Calculated properties

| formula | system | theory | remark | mixing energy relative to isostructural MoWS4 and ReWS4 sheets [meV/atom] |
|---|---|---|---|---|
| ReMoW2S8 | 2D form | PBEsol | doubtful: the cell and its end members may not have kept one structure | 3.485 |